Computed values

DFT (r2SCAN) predicts that DyMn6Sn6 (P6/mmm, No. 191) has an atomic volume of 19.3 Å³ per atom.
r2SCAN+rVV10 predicts that the (10-17) surface plane of AsBi2Te (R-3m, No. 166) has a WF of 4.07 eV.